Calculated properties

niobium selenide (Nb₃Se₂) (space group I4/mmm, no. 139) | DFT-PBEsol | line resistivity at 8 nm linewidth and 300 K (square cross-section, spin-orbit effects included) 29.2 uOhm cm
Ta-Ir compound Ta₈Ir (space group I4/mmm, no. 139) | DFT-PBEsol | line resistivity at 8 nm linewidth and 300 K (square cross-section, spin-orbit effects included) 19.1 uOhm cm
zirconium ruthenium carbide (ZrRu₃C) (space group Pm-3m, no. 221) | DFT-PBEsol | line resistivity at 8 nm linewidth and 300 K (square cross-section, spin-orbit effects included) 34.5 uOhm cm
bismuth platinum selenide (BiPtSe) (space group P2₁3, no. 198) | DFT-PBEsol | line resistivity at 8 nm linewidth and 300 K (square cross-section, spin-orbit effects included) 85.8 uOhm cm
Y-Ag-Bi compound YAgBi₂ (space group P4/nmm, no. 129) | DFT-PBEsol | line resistivity at 8 nm linewidth and 300 K (square cross-section, spin-orbit effects included) 66.9 uOhm cm
Pt-In compound Pt₂In₃ (space group P-3m1, no. 164) | DFT-PBEsol | line resistivity at 8 nm linewidth and 300 K (square cross-section, spin-orbit effects included) 25.0 uOhm cm